compound & space group & theory & range of the plasma energy ħω_p over all directions (highest minus lowest) [eV] \\
\hline
Nd2SbTe3 & P4_2/nmc, No. 137 & r²SCAN+rVV10 & 5.36 \\